DFT results

compound; symmetry; case; method; remark; result
hexagonal SiC; P63mc; Na_i at the (0001) quadruple Shockley-type stacking fault (4,4), 4H polytype, Zhdanov notation read towards the Si face, charge state +1; PBEsol on rescaled r2SCAN geometries (VASP); "not checked against measurements; uncertain by about 0.01 eV from the potential step across the fault"; energy of segregation from the guest's lower-energy side of the polar fault to its preferred site within or next to the fault (negative when bound) 0.125 eV
SiO2/Si3N4; -; model's 75 O atoms bonded to two Si in the amorphous SiO2 in a stack; PBEsol on HSE06 geometries; "atoms' shifts narrowly missed their lab check; one small model of the interface"; "average initial-state O 1s core-level shift relative to the mean binding energy inside the amorphous SiO2 0.02 eV; lowest initial-state O 1s BE shift with respect to the average line position inside the a-SiO2 -0.39 eV; maximum initial-state O 1s binding energy minus the corresponding average inside the amorphous SiO2 0.33 eV"